Zr24N31 (Pm, No. 6) | r2SCAN | heat of formation -1.79 eV atom⁻¹
Ba5(BO3)3Br (P63, No. 173) | r2SCAN+rVV10 | heat of formation -2.97 eV atom⁻¹
Ti12Ta8PdPt2Au9C16 (P-3m1, No. 164) | r2SCAN | heat of formation -0.73 eV atom⁻¹
LaTa3W3MoS14 (P-6, No. 174) | r2SCAN+rVV10 | heat of formation -1.22 eV atom⁻¹